{"compound": "Mg2GeSiN4", "space_group": "Pc, #7", "system": "+1.5% shear strain between [100] and [010]", "method": "HSEsol", "calculated Eg (direct) [eV]": 5.050}
{"compound": "YLuSe2F2", "space_group": "R-3m, #166", "system": "+1.6% biaxial strain in the (0001) plane", "method": "DFT (PBEsol)", "calculated Eg (direct) [eV]": 2.852}
{"compound": "MgZnSi2N4", "space_group": "P21", "system": "-4.5% uniaxial strain along [001]", "method": "HSE06@PBE", "calculated Eg (direct) [eV]": 5.240}
{"compound": "MgBeS4", "space_group": "P21/c, #14", "method": "HSE06@PBE", "calculated Eg (direct) [eV]": 3.193}